calcium metaborate-I | DFT (r2SCAN) | optical dielectric constant: 2.73 | ionic permittivity: 4.58 | refractive index: 1.65 | birefringence Δn: 0.128 | sub-bandgap reflectance: 0.060 | electronic polarisability: 6.71 Å³ per formula unit
titanium(IV) carbonate [No. 14] | hybrid DFT (HSE06) | optical dielectric constant: 3.58 | refractive index: 1.89 | birefringence Δn: 0.287 | sub-bandgap reflectance: 0.095 | electronic polarisability: 11.5 Å³ per formula unit
RbLiO [No. 62] | DFT (r2SCAN) | optical dielectric constant: 2.94 | ionic permittivity: 7.68 | refractive index: 1.72 | birefringence Δn: 0.106 | sub-bandgap reflectance: 0.069 | electronic polarisability: 4.75 Å³ per formula unit
BaLaSe2F [No. 129] | hybrid DFT (HSE06) | optical dielectric constant: 4.85 | refractive index: 2.20 | birefringence Δn: 0.063 | sub-bandgap reflectance: 0.141 | electronic polarisability: 18.8 Å³ per formula unit
Mg5MnS6 [C2/m] | r2SCAN and HSE06 | optical dielectric constant: 5.24 | ionic permittivity: 10.7 | refractive index: 2.29 | birefringence Δn: 0.002 | sub-bandgap reflectance: 0.154 | electronic polarisability: 29.5 Å³ per formula unit
Sr4P2Te [No. 227] | hybrid DFT (HSE06) | optical dielectric constant: 4.62 | refractive index: 2.15 | birefringence Δn: 0.000 | sub-bandgap reflectance: 0.133 | electronic polarisability: 35.9 Å³ per formula unit
Sc3IrO7 [No. 20] | hybrid DFT (HSE06) | optical dielectric constant: 5.59 | refractive index: 2.36 | birefringence Δn: 0.091 | sub-bandgap reflectance: 0.165 | electronic polarisability: 17.9 Å³ per formula unit
Sr3Fe2(SeO3)6 [R-3c] | hybrid DFT (HSE06) | optical dielectric constant: 3.30 | refractive index: 1.82 | birefringence Δn: 0.099 | sub-bandgap reflectance: 0.084 | electronic polarisability: 45.9 Å³ per formula unit
Ca2TaN3 [No. 36] | DFT (r2SCAN) | optical dielectric constant: 5.01 | ionic permittivity: 5.50 | refractive index: 2.24 | birefringence Δn: 0.058 | sub-bandgap reflectance: 0.146 | electronic polarisability: 13.3 Å³ per formula unit
langasite-type La3Ga5ZrO14 | hybrid DFT (HSE06) | optical dielectric constant: 3.65 | refractive index: 1.91 | birefringence Δn: 0.026 | sub-bandgap reflectance: 0.098 | electronic polarisability: 34.6 Å³ per formula unit
Ca2RhNbO6 [No. 14] | hybrid DFT (HSE06) | optical dielectric constant: 5.38 | refractive index: 2.32 | birefringence Δn: 0.039 | sub-bandgap reflectance: 0.158 | electronic polarisability: 16.6 Å³ per formula unit
silicon monosulfide [No. 36] | hybrid DFT (HSE06) | optical dielectric constant: 5.99 | refractive index: 2.45 | birefringence Δn: 0.533 | sub-bandgap reflectance: 0.176 | electronic polarisability: 6.60 Å³ per formula unit